aqueous Sc-O scission with HF2⁻ as the etching species (Sc(OH)F(H2O)-OSc(OH)2(H2O) cluster for Sc2O3), 3 additional explicit waters, etchant concentration 1 mol/L, via initial coordination of the entering group to the metal by ωB97M-V/C-PCM//B3LYP-D4 (remark: this method missed its lab check; includes the metal's uptake of water; the metal may hold too few waters; forms with a further bridge, which can be much lower, were left out) => fourth transition-state free energy with respect to infinitely separated reactants (scandium–oxygen bond cleavage, 25 °C) -127.7 kJ/mol, ΔG of the product complex vs. separated reactants (25 °C) -167.5 kJ/mol
the aqueous cleavage of the Si-N bond of SiF3-N(SiH3)2 (a cluster model of silicon nitride) by HF, 2 further explicit waters, etchant at 1 mol/L, associative path by ωB97M-V/C-PCM//B3LYP-D4 (remark: this method missed its lab check; no saddle was found, so a constrained structure stands in for it) => fourth transition-state free energy with respect to infinitely separated reactants (silicon–nitrogen bond cleavage, 25 °C) 5.3 kJ/mol
HF/H3O⁺-mediated cleavage of the Ge–N bond in aqueous solution (oxidised germanium nitride surface modelled as a GeF3-NH2 cluster), 3 additional explicit water molecules, 1 M preassociated etchant, associative pathway by ωB97M-V/SMD//B3LYP-D4 (remark: this method missed its lab check) => free-energy change at 25 °C on going from the separated reactants to the fourth transition state (in which Ge–N breaks and H is transferred) 4.7 kJ/mol, ΔG of the product complex vs. separated reactants (25 °C) -118.9 kJ/mol
the aqueous cleavage of the In-O bond of In(OH)2(H2O)-OSi(OH)3 (a cluster model of a silicate of In) by H2O2 (keeping its O-O bond), 3 further explicit waters, etchant at 1 mol/L, a path on which the metal first binds the new group by ωB97M-V/SMD//B3LYP-D4 (remark: this method missed its lab check; a structure keeps a stray imaginary mode; includes the metal's uptake of water; the metal may hold too few waters; forms with a further bridge, which can be much lower, were left out) => fourth transition-state free energy with respect to infinitely separated reactants (indium–oxygen bond cleavage, 25 °C) 8.4 kJ/mol